DFT results

compound & symmetry & case & lab value & method & result \\
\hline
trigonal Se & P3221 & +2% uniaxial strain along [0001], other dimensions held & - & PBE+D3(BJ) & mean distance to the nearest neighbour 2.450 Å; shortest distance from Se to its first shell of neighbours 2.450 Å; longest distance from Se to its first shell of neighbours 2.450 Å \\
La2Al3In & Pmm2 & - & - & DFT (LDA) & formation energy -0.48 eV/atom \\
Mo1 Se2 Te2 Ti1 & #187 & - & - & PBE+D3(BJ) & lattice constant a 3.409 Å; lattice constant c 13.30 Å; density 6.909 g/cm³; mean distance to the nearest neighbour 2.647 Å; shortest distance from Ti to its first shell of neighbours 2.738 Å; longest distance from Ti to its first shell of neighbours 2.738 Å \\
La5N4As & C2/m & - & - & PBE+D3 & formation energy -1.32 eV/atom \\
B2 NiGa & Pm-3m & - & - & DFT (PBE) & density of states within about 0.2 eV of the Fermi level 0.458 states/eV per atom; mean Fermi velocity 6.646 10⁵ m/s \\
O8 Si2 Sn1 Ti1 & #115 & - & - & SCAN & electron effective mass 1.09 m_e \\
Ta5Ge3 & I4/mcm & +2.4% biaxial strain in the (001) plane & unstrained Ta5Ge3 (α, I4/mcm): a = 6.599, c = 12.01 Å & DFT (PBEsol) & lattice constant a 6.760 Å; lattice constant c 11.73 Å; density 13.91 g/cm³; mean distance to the nearest neighbour 2.654 Å; shortest distance from Ge to its first shell of neighbours 2.622 Å; longest distance from Ge to its first shell of neighbours 2.934 Å \\
Pt1 Ru1 & #166 & +0.5% isotropic strain within the (0001) plane & - & DFT (PBEsol) & density of states within about 0.2 eV of the Fermi level 1.379 states/eV per atom; mean Fermi velocity 4.460 10⁵ m/s; energy relative to the unstrained cell 1.227 meV/atom; mean in-plane stress, positive in tension 3.150 GPa \\